First-principles data

[rev-vdW-DF2 + harmonic transition-state theory] C out-diffusion at Si-terminated CoSi₂(111), 2.0 C atoms/nm², from the lowest-energy site at a depth of 2.58–5.16 Å to the lowest-energy site within 2.58 Å below the surface (remark: not checked against measurements; the thin clean slab is slightly more stable with its upper planes slid; a whole plane shifted sideways, so it may depend on the slab's size; metastable, as a structure with a displaced host atom lies lower; the saddle leads to a state with a displaced host atom): rate constant at 200 °C expressed as log₁₀(k/s⁻¹) = 5.9, rate constant at 300 °C expressed as log₁₀(k/s⁻¹) = 7.2, rate constant at 400 °C expressed as log₁₀(k/s⁻¹) = 8.1
[RPBE + harmonic transition-state theory on rescaled rev-vdW-DF2 geometries and vibrations] inward diffusion of O at the ferromagnetic Ni(111) surface, O areal density 2.1 nm⁻², from the energetically preferred site in the top 2.15 Å to that 2.15–4.3 Å below the surface: rate constant at 200 °C expressed as log₁₀(k/s⁻¹) = -4.0, rate constant at 300 °C expressed as log₁₀(k/s⁻¹) = -1.1, rate constant at 400 °C expressed as log₁₀(k/s⁻¹) = 0.9
[BEEF-vdW + harmonic transition-state theory on rescaled rev-vdW-DF2 geometries and vibrations] diffusion of subsurface N toward the W(110) surface, from the preferred subsurface site in the top 2.15 Å to the preferred adsorption site, at 1.8 N atoms per nm²: rate constant at 200 °C expressed as log₁₀(k/s⁻¹) = 11.6, rate constant at 300 °C expressed as log₁₀(k/s⁻¹) = 11.8, rate constant at 400 °C expressed as log₁₀(k/s⁻¹) = 12.0
[transition-state theory on PBE0-D3(BJ) with Lindemann falloff] the gas-phase reaction Al(CH3CH(CH3)O)(C2H5)2 → Al(C2H5)2(CH3) + CH3CHO (remark: the same calculation in ωB97M-V missed its lab check on main-group rates; the saddle lies below the separated products): log10 of the pressure-dependent rate constant in s⁻¹ at 300 °C and 100 Pa of N₂ = -1.0
[r2SCAN+rVV10 + harmonic transition-state theory on rescaled rev-vdW-DF2 geometries and vibrations] inward migration of atomic hydrogen at the (111) surface of aluminum, 2.0 H atoms per nm², from the lowest-energy adsorption site to the lowest-energy subsurface site at depth ≤ 2.15 Å, without tunneling: rate constant at 200 °C expressed as log₁₀(k/s⁻¹) = 6.8, rate constant at 300 °C expressed as log₁₀(k/s⁻¹) = 7.9, rate constant at 400 °C expressed as log₁₀(k/s⁻¹) = 8.7
[BEEF-vdW + harmonic transition-state theory on rescaled rev-vdW-DF2 geometries and vibrations] inward migration of atomic oxygen at the (111) surface of iridium, 1.7 oxygen atoms nm⁻², surface to subsurface (depth ≤ 2.15 Å), most stable site in each region: rate constant at 200 °C expressed as log₁₀(k/s⁻¹) = -18.6, rate constant at 300 °C expressed as log₁₀(k/s⁻¹) = -13.2, rate constant at 400 °C expressed as log₁₀(k/s⁻¹) = -9.3
[transition-state theory on r2SCAN-D4//PBE0-D3(BJ) with Lindemann falloff] the gas-phase reaction Al(CH3CH(CH2)CH3)2(Me-amd) → Al(CH3CH(CH2)CH3)(Me-amd)(CH3) + CH3CHCH2, Me-amd: N,N'-dimethylacetamidinate (remark: the same calculation in ωB97M-V missed its lab check on main-group rates): log10 of the pressure-dependent rate constant in s⁻¹ at 300 °C and 100 Pa of N₂ = -5.3
[transition-state theory on r2SCAN+rVV10] amorphous carbon-doped silicon oxide (SiCOH) with a methyl/Si molar ratio of unity (represented by Si₂₂C₂₂O₃₃H₆₆), reaction Si-O + HCl → Si-Cl + H-O of one molecule with one Si-O bond, attack on Si bonded to 3 O and 1 C, cleaving one typical 1.61 Å bond to O that bridges 2 Si at 149° (remark: not checked against measurements; the glass is a bond-switching model; may be several orders of magnitude too high; rough, as the saddle's unstable mode wasn't resolved; no tunnelling or back reaction): lg k at 25 °C (rate constant k in s⁻¹, reactant molecule already beside the bond) = -19.2, log10 per-bond rate (s⁻¹, equilibrated with 1 bar of gas, 25 °C) = -19.3
[transition-state theory on ωB97M(2)//PBE0-D3(BJ) with Lindemann falloff] gas-phase reaction Rh(MeCp)(chd) → Rh(cyclo[CH2CHCHCHCHCH]) + MeCpH, MeCpH: 1-methylcyclopentadiene, chd: 1,3-cyclohexadiene (remark: the same calculation in ωB97M-V missed its lab check on main-group rates; the saddle lies below the separated products; a ground state's spin is unsure): log10 of the pressure-dependent rate constant in s⁻¹ at 300 °C and 100 Pa of N₂ = -15.0
[rev-vdW-DF2 + harmonic transition-state theory] outward diffusive transport of hydrogen at the stepped (321)-oriented Mo surface, H_sub → H_ads without quantum tunneling, 1.8 atoms nm⁻², minimum-energy sites, subsurface site taken within the first 2.15 Å: rate constant at 200 °C expressed as log₁₀(k/s⁻¹) = 12.3, rate constant at 300 °C expressed as log₁₀(k/s⁻¹) = 12.5, rate constant at 400 °C expressed as log₁₀(k/s⁻¹) = 12.6
[BEEF-vdW + harmonic transition-state theory on rescaled rev-vdW-DF2 geometries and vibrations] H diffusion in tetragonal MoSi₂ from the subsurface toward the Si-terminated (112) facet, the most weakly bound atom of an adsorbed layer of 9.7 H atoms/nm² (8 per cell), with the others left on the surface, from its most stable site up to 2.15 Å deep to that on the surface, no tunneling (remark: not checked against measurements): rate constant at 200 °C expressed as log₁₀(k/s⁻¹) = 9.1, rate constant at 300 °C expressed as log₁₀(k/s⁻¹) = 9.9, rate constant at 400 °C expressed as log₁₀(k/s⁻¹) = 10.4
[RPBE + harmonic transition-state theory on rescaled rev-vdW-DF2 geometries and vibrations] inward migration of atomic carbon at the (100) surface of rhodium, 1.7 carbon atoms nm⁻², surface to subsurface (depth ≤ 2.15 Å), most stable site in each region: rate constant at 200 °C expressed as log₁₀(k/s⁻¹) = -6.6, rate constant at 300 °C expressed as log₁₀(k/s⁻¹) = -3.2, rate constant at 400 °C expressed as log₁₀(k/s⁻¹) = -0.8
[transition-state theory on r2SCAN+rVV10] organosilicate glass (SiCOH) in porous form (methyl:Si = 2:3, cell formula Si₂₇C₁₈O₄₅H₅₄), reaction Si-O + HBr → Si-Br + H-O of one molecule with one Si-O bond, one bond selected for low E_TS, r = 1.64 Å, θ(Si–O–Si) = 133°, nearest neighbors of attacked Si: 3 O and 1 C, of leaving O: 2 Si (remark: not checked against measurements; the glass is a bond-switching model; may be several orders of magnitude too high; rough, as the saddle's unstable mode wasn't resolved; no tunnelling or back reaction): lg k at 25 °C (rate constant k in s⁻¹, reactant molecule already beside the bond) = -10.6, log10 per-bond rate (s⁻¹, equilibrated with 1 bar of gas, 25 °C) = -11.5
[transition-state theory on r2SCAN+rVV10] hydrogenated amorphous silicon carbide (SiC:H) with 42% H (modelled as Si40C44H60), reaction Si-H + NH3 → Si-NH2 + H2 of one molecule with one Si-H bond, at one 1.48 Å bond picked as typical, with the attacked Si bonded to 1 H, 1 C and 2 Si, and the leaving H to 1 Si (remark: not checked against measurements; the glass is a bond-switching model; may be several orders of magnitude too high; a higher saddle may lie on the way; no tunnelling or back reaction): lg k at 25 °C (rate constant k in s⁻¹, reactant molecule already beside the bond) = -28.6, log10 per-bond rate (s⁻¹, equilibrated with 1 bar of gas, 25 °C) = -32.9
[r2SCAN+rVV10 + harmonic transition-state theory on rescaled rev-vdW-DF2 geometries and vibrations] inward migration of atomic hydrogen at the (110) surface of niobium, 1.6 H atoms per nm², from the lowest-energy adsorption site to the lowest-energy subsurface site at depth ≤ 2.15 Å, without tunneling: rate constant at 200 °C expressed as log₁₀(k/s⁻¹) = 3.0, rate constant at 300 °C expressed as log₁₀(k/s⁻¹) = 4.8, rate constant at 400 °C expressed as log₁₀(k/s⁻¹) = 6.1
[transition-state theory on r2SCAN+rVV10] hydrogenated amorphous silicon carbon nitride (SiCN:H) with 39 at.% H (model composition Si₃₆N₂₂C₂₈H₅₄), reaction Si-C + HBr → Si-Br + H-C of one molecule with one Si-C bond, one bond chosen for a low TS, 1.92 Å long, coordination 2 N + 2 C at the attacked Si and 1 H + 3 Si at the leaving C, angles to the bond at that C 93°, 102°, 146° (remark: not checked against measurements; the glass is a bond-switching model; may be several orders of magnitude too high; the highest of 2 saddles; no tunnelling or back reaction): lg k at 25 °C (rate constant k in s⁻¹, reactant molecule already beside the bond) = 8.1, log10 per-bond rate (s⁻¹, equilibrated with 1 bar of gas, 25 °C) = 8.1